Calculated properties

1. Ba2Sr2SiGe (space group P-4m2): GGA-PBEsol E_mix (ref. BaSrSi and BaSrGe, both F-43m) 0.079 meV/atom